Simulation summary

Formula  Symmetry  Functional  Minimum optical phonon frequency ω_min at the Γ point (imaginary modes negative) [cm⁻¹]  Orientation-averaged phonon thermal conductivity at 300 K [W/m-K]  Average lattice thermal conductivity of the isotopically pure crystal at 300 K [W/m-K]
HgZn2SeTe2  Imm2, No. 44  PET-OMAD-S+D3(BJ) (machine-learned potential)  27.52  1.889  1.904